transition-state theory on r2SCAN+rVV10 (no better than guessing on published processes) predicts that the initial uptake of bis(cyclopentadienyl)ruthenium after the inhibitor acetylacetone (enol) (100 Pa; a layer with a one-molecule gap in each cell wherever it stays) on bare TiN(100) vs. amorphous SiO2 (4.1 OH nm⁻²) (precursor at 10 Pa) (remark: this method missed its lab check on sticking probabilities; first steps on ideal surfaces, not a film's selectivity; one patch of a glass that a learned potential made; the limits are for a further step that takes 1 s or no time; the slab has a lower form; this approach missed its lab check on selectivity; uptake on TiN(100) may be too low) has a lower limit of log10(uptake rate on TiN(100) / uptake rate on SiO2) at 150 °C of -12.3, a lower limit of log10(uptake rate on TiN(100) / uptake rate on SiO2) at 250 °C of -13.1, a lower limit of log10(uptake rate on TiN(100) / uptake rate on SiO2) at 350 °C of -13.7, an upper limit of lg(R_TiN(100)/R_SiO2) at T = 150 °C of -5.3, an upper limit of lg(R_TiN(100)/R_SiO2) at T = 250 °C of -5.1 and an upper limit of lg(R_TiN(100)/R_SiO2) at T = 350 °C of -4.9.